## Au2Mo3Si6 (space group I4/mmm)
r²SCAN results
density ρ: 8.97 g/cc
energy relative to competing phases: 153 meV per atom
atomisation energy per atom: 4.94 eV per atom
DOS(EF): 0.47 per eV per atom

## Ac3CsSbAsTe2 (space group P2/m)
r2SCAN+rVV10 results
net magnetic moment μ: 0.0 Bohr magnetons per atom

## Ga2Th2NaGe2N2 (space group R-3m)
r2SCAN+rVV10 results
K0: 65 GPa

## tungsten silicide (space group Cccm), isolated As impurity
r²SCAN results
arsenic heat of solution: 1.26 eV
As solution enthalpy at saturation: 1.29 eV
relaxation volume of the As solute: 3.2 Å3
ΔH_sol(saturation) − ΔH_sol(elemental reference): 0.03 eV

## Ac3Ta3N8 (space group P4/mbm)
r²SCAN results
energy relative to competing phases: -70 meV per atom
DOS(EF): 0.09 per eV per atom

## Co12Ni17 (space group I-43m)
r²SCAN results
computed band gap: 0.0 eV

## AlMgSbTe (space group P3m1)
r2SCAN+rVV10 results
shear modulus: 20 GPa
modulus of elasticity: 53 GPa

## lanthanum(III) oxide(10-14) slab (space group R-3c)
r²SCAN results
surface energy: 0.9 J m-2

## TiHfC (space group F-43m)
r²SCAN results
formation energy: -0.7 eV per atom

## TaGaAs (space group I4/mmm), (001) surface
r²SCAN results
surface energy: 1.3 J m-2

## Be3ScN3 (space group P63/mmc)
r2SCANh results
net magnetic moment μ: 0.0 Bohr magnetons per atom

## Al7CuZr4(01-12) slab (space group R-3m)
r²SCAN results
surface energy: 1.8 J m-2

## Sr2Ca2Cu(PO4)3 (space group I-4)
HSE06 results
computed band gap: 4.4 eV

## Ti5N6 (space group Cmme)
r²SCAN results
density ρ: 4.83 g/cc
energy relative to competing phases: 56 meV per atom
atomisation energy per atom: 6.49 eV per atom
DOS(EF): 0.21 per eV per atom

## RbGaPo2 (space group C2/c)
r²SCAN results
computed band gap: 1.4 eV

## Ag2CdGeSe4 (space group Pmn21)
r2SCAN+rVV10 results
atomic volume: 26 Å^3/atom

## trisodium vanadate(110) slab (space group Pmn21)
r²SCAN results
surface energy: 0.4 J m-2

## (C16H17ONSe)(C16H17O2N) (space group P1), (010) surface plane
r2SCAN+D4 results
surface energy: 0.1 J m-2

## Bi2PtSr3(102) slab (space group Pnma)
r2SCAN+rVV10 results
surface energy: 0.8 J m-2

## BaCO3 (space group R3m)
r2SCAN+rVV10 results
computed band gap: 5.3 eV

## Bi12MoO20 (space group I23)
GGA-PBEsol results
formation energy: -1.3 eV per atom

## SnF3 (space group R-3)
r²SCAN results
shear modulus: 8 GPa
modulus of elasticity: 19 GPa

## Os5Ti4Ge (space group R-3m)
r²SCAN results
shear modulus: 147 GPa
modulus of elasticity: 372 GPa

## V7Te10 (space group C2/m)
r2SCAN+rVV10 results
remark: the magnetic order is undecided
net magnetic moment μ: 0.9 Bohr magnetons per atom